Computed values

Formula & System & Functional & Remark & Result \\
\hline
W substituted at Sc sites of the Al3Sc(111)/graphene bilayer coincidence interface & one solute atom per 0.87 nm², matched at 3:16 surface cells, rotated by 30°, graphene strained by 1.8% and 1.8% & rev-vdW-DF2 & not checked against measurements; an idealized interface, with no sites tried inside the graphene & segregation energy from a substitutional site in bulk Al3Sc (negative if bound) (most stable site) -1.06 eV \\
Ti_Sc at the CSL interface between Al3Sc(111) and 3C-SiC(111) with Si termination of the 3C-SiC & one solute atom per 1.16 nm², matched at 4:13 surface cells, rotated by 13.9°, SiC strained by 4.1% and 4.1% & r2SCAN & not checked against measurements; an idealized interface, with no sites tried inside the SiC & segregation energy from a substitutional site in bulk Al3Sc (negative if bound) (most stable site) -0.80 eV \\
substitutional Zn on the Al site at the Σ5 (310)[001] symmetric tilt grain boundary in L1₂-ordered Al3Sc & substituting for Al 1.2 Å from the boundary plane, one solute atom per 1.06 nm² & r2SCAN & not checked against measurements & segregation energy from a substitutional site in bulk Al3Sc (negative if bound) -0.08 eV \\
P substituting for Sc at the coincidence interface of Al3Sc(111) with Ti(0001) & one solute atom per 0.87 nm², matched at 1:4 surface cells, rotated by 0°, Ti strained by -1.6% and -1.6% & PBEsol & not checked against measurements; an idealized interface, with no sites tried inside the Ti & segregation energy from a substitutional site in bulk Al3Sc (negative if bound) (most stable site) -2.12 eV \\
Ru substituting for Sc at the coincidence interface of Al3Sc(111) with N-terminated TiN(111) & one solute atom per 0.87 nm², matched at 1:4 surface cells, rotated by 0°, TiN strained by -3.4% and -3.4% & RPBE & not checked against measurements; an idealized interface, with no sites tried inside the TiN & segregation energy from a substitutional site in bulk Al3Sc (negative if bound) (most stable site) -0.36 eV \\
Ti-for-Sc substitution at the CSL interface of Al3Sc(111) and WC-type TaN(0001) (N-terminated) & substituting on the most open Sc site, one solute atom per 0.87 nm², matched at 1:4 surface cells, rotated by 0°, TaN strained by -1.6% and -1.6% & r2SCAN & not checked against measurements; an idealized interface, with no sites tried inside the TaN & segregation energy from a substitutional site in bulk Al3Sc (negative if bound) 0.02 eV \\